PBE0-D3(BJ)//ωB97X-D3(BJ) gives the gas-phase DEA reaction MoF4Cl + e⁻ → MoF4⁻ + Cl (remark: not checked against measurements) a thermochemical reaction threshold ΔE(0 K) of 0.33 eV.